compound	symmetry	case	theory	remark	result
trigonal In2AlNAs2	P3m1	with the lattice vectors of In2AlNSb2	rSCAN	-	density of states N(E) averaged over approximately E_F ± 0.2 eV 0.117 states/eV per atom
orthorhombic Ti3MoN2	Imm2	-	LDA	doubtful: the average over energy may be far from the value at the Fermi level itself, and can even change the other way	density of states N(E) averaged over approximately E_F ± 0.2 eV 0.720 states/eV per atom
tetragonal VAl2F4	I4/mmm	with the lattice vectors of VTl2F4	LDA	-	density of states N(E) averaged over approximately E_F ± 0.2 eV 0.597 states/eV per atom; spin polarization near the Fermi level 75.92 %; highest spin magnetic moment among all atomic sites 1.982 μB
tetragonal ScSnTe	P4/nmm	pressurized to 2 GPa	LDA	-	density of states N(E) averaged over approximately E_F ± 0.2 eV 0.482 states/eV per atom
L10 MnNi	P4/mmm	-	r2SCAN+SOC	-	density of states N(E) averaged over approximately E_F ± 0.2 eV 0.501 states/eV per atom; highest spin magnetic moment among all atomic sites 3.839 μB; magnitude of the largest atomic orbital magnetic moment 0.047 μB
tetragonal YRu2Ga2C	P4/mmm	-	rSCAN	-	density of states N(E) averaged over approximately E_F ± 0.2 eV 0.477 states/eV per atom
orthorhombic BaAgZn2Ga	Imm2	pressurized to 1 GPa	vdW-DF2	-	density of states N(E) averaged over approximately E_F ± 0.2 eV 0.566 states/eV per atom
orthorhombic Ni2CuAl3	Cmmm	-	HSE06	-	density of states N(E) averaged over approximately E_F ± 0.2 eV 0.209 states/eV per atom; polycrystalline shear modulus in the Voigt-Reuss-Hill approximation 75.73 GPa; polycrystalline Young's modulus (Hill) 195.2 GPa; polycrystalline Poisson's ratio ν (Hill average) 0.289; isotropic aggregate V_P 6.549 km/s; aggregate shear-wave velocity V_S 3.569 km/s
cubic Fe2AlGe	Fm-3m	-	HSE06	-	density of states N(E) averaged over approximately E_F ± 0.2 eV 0.261 states/eV per atom; highest spin magnetic moment among all atomic sites 0.000 μB
monoclinic ZrTiVSi6	Cm	-	r2SCAN	-	density of states N(E) averaged over approximately E_F ± 0.2 eV 0.479 states/eV per atom
IrPtAl2	Fm-3m	-	optB88-vdW	-	density of states N(E) averaged over approximately E_F ± 0.2 eV 0.588 states/eV per atom; mean carrier speed at the Fermi energy 5.283 10⁵ m/s
trigonal LiZrSe2	P-3m1	-1.5% [0001] uniaxial strain	TM	-	density of states N(E) averaged over approximately E_F ± 0.2 eV 0.395 states/eV per atom; mean carrier speed at the Fermi energy 5.287 10⁵ m/s; strain energy 1.392 meV/atom; uniaxial tensile stress (negative in compression) -1.325 GPa